Calculated properties

Q: What does GAM give for Y substituting for Ca (YCa) in Al<sub>3</sub>CaGe [P1] (1 in 5)?
A: The density of states N(E) averaged over approximately E<sub>F</sub> ± 0.4 eV is 0.423 states/eV per atom.

Task: estimate the DFT-r2SCAN result for a (110)-oriented AlFeCrW surface [F-43m] (4.1 Å film).
Answer: density of states N(E) averaged over approximately E<sub>F</sub> ± 0.2 eV 0.669 states/eV per atom, spin polarization near E<sub>F</sub> 13.45 % and maximum local spin moment 2.865 μB

Task: estimate the DFT (LDA) result for the (110) surface of HfIrCoIn [F-43m] (9.0 Å film).
Answer: work function φ 4.49 eV

Q: What does rVV10 give for a neutral Ge-on-Sn antisite (site 2 of 2) in Sn3Ge2Se10 [P-1] (30-atom cell)?
A: The density of states N(E) averaged over approximately E<sub>F</sub> ± 0.4 eV is 0.408 states/eV per atom.